TiWRh₃Co₃ (P-4m2, #115), neutral W on the Rh site (W_Rh) (next to 4 Co, 4 Rh and 4 Ti), 32-atom cell
functional: TM
density of electronic states g(E) within roughly 0.4 eV on either side of the Fermi level: 0.825 states/eV per atom

Ru5Ir (P-62m), (10-10) surface, 4.0 Å film
functional: r2SCAN meta-GGA
mean NN distance: 2.454 Å
z_max − z_min of the slab's atomic positions: 2.453 Å
minimum atomic pair distance r_min: 2.437 Å

Ag3Al, (11-20) film, about 9 Å thick, with Au for the outermost Ag
functional: vdW-DF3-opt2
WF: 4.98 eV

Ga₇P₃Sb₄ (Cm, #8)
functional: DFT-LDA
calculated ε(lowest unoccupied) − ε(highest occupied): 0.000 eV

NbSiSe (P4/nmm, #129), neutral missing Se atom (v_Se), 48-atom cell
functional: r2SCAN+D3(BJ)
density of electronic states g(E) within roughly 0.4 eV on either side of the Fermi level: 0.407 states/eV per atom

(010) BeZn₂S₃ surface (Imm2, #44), 11.0 Å film
functional: DFT (PBEsol)
electron affinity: 3.12 eV

MoN (P6₃/mmc, #194)
functional: WC
density of electronic states g(E) within roughly 0.4 eV on either side of the Fermi level: 0.419 states/eV per atom

FeCoNi, (001)-cut slab, about 11 Å thick (on the ordered crystal's own axes)
functional: r2SCAN meta-GGA
net magnetic moment μ: 1.77 μ_B/atom

ordered Cd₀.₅Hg₀.₅S₀.₅Te₀.₅ (P3m1, #156), neutral missing Hg atom (v_Hg) (site 1 of 3), 36-atom cell, from the pure elements
functional: DFT (PBEsol)
formation enthalpy: 1.32 eV

TaW2MoSe8 (Cm), neutral W vacancy (site 2 of 2), 24-atom cell, from the pure elements
functional: rev-vdW-DF2
remark: doubtful: it includes the strain energy of another functional's geometry
formation enthalpy: 3.18 eV

Pd₂AuSn (P4/mmm, #123)
functional: r2SCAN meta-GGA
density of electronic states g(E) within roughly 0.4 eV on either side of the Fermi level: 0.477 states/eV per atom

(001) Zr₂N₂O surface (C2/m, #12), 13.4 Å film
functional: DFT (PBEsol)
WF: 2.57 eV